First-principles data

- Zn₂SeTe in P3m1, biaxially strained by +1% in the (0001) plane: HSE06@PBE theoretical E_g (direct) 1.370 eV [expt.: unstrained ZnSe0.5Te0.5 (alloy, F-43m): band gap = 2.3 eV]
- Mg₂Cd₄Se₃Te₃ in P3m1, uniaxial [112̄0] strain of -0.8%: DFT (PBEsol) average transverse strain 0.278 %
- K₈LiAlP₄ in C2/m, biaxially strained by +0.5% in the (010) plane: DFT (PBE) atomic volume 36.5 Å³ per atom
- CoRu3Si8 in Pm-3m: PET-OMat-S (machine-learned potential) atomic volume 14.7 Å³ per atom